Computed values

1. gas-phase dissociation ZnH(NHtBu)⁻ → Zn(NHtBu)⁻ + H: ωB97M-V//ωB97X-D3(BJ) (remark: not checked against measurements; the ion is at best metastable) dissociation energy D_0 1.90 eV
2. gas-phase dissociation MoCpMe(CO)⁻ → MoCpMe⁻ + CO: ωB97M-V//ωB97X-D3(BJ) (remark: not checked against measurements) dissociation energy D_0 2.14 eV